At the r²SCAN ΔSCF on r²SCAN+rVV10 geometries level, a surface Al atom (bonded to 3 O, and to N of the adsorbate; 0.2 Å above the adsorbate-free surface's top heavy atom) beside intact adsorbed N2 on bare α-Al2O3(0001) (coverage 0.73 per nm²) (remark: its calibration, in a metal, may not carry over) shows a binding energy E_b of the aluminum 2p3/2 level with respect to the vacuum level of the surface without adsorbates (calibrated to one measured line) of 78.99 eV.